First-principles data

* bare W(110) surface relative to amorphous TiO2 with 4.1 OH nm⁻², initial uptake of tetrakis(dimethylamido)hafnium after the inhibitor 3-hexyne (100 Pa; a full layer wherever it stays), precursor partial pressure 10 Pa: transition-state theory on rev-vdW-DF2//r2SCAN+rVV10 (no better than guessing on published processes) (remark: this method missed its lab check on sticking probabilities; first steps on ideal surfaces, not a film's selectivity; one patch of a glass that a learned potential made; this approach missed its lab check on selectivity; uptake on TiO2 is rough; uptake on W(110) is rough) decadic logarithm of the uptake rate ratio r(W(110))/r(TiO2) at 150 °C -23.7, decadic logarithm of the uptake rate ratio r(W(110))/r(TiO2) at 250 °C -21.2, decadic logarithm of the uptake rate ratio r(W(110))/r(TiO2) at 350 °C -19.5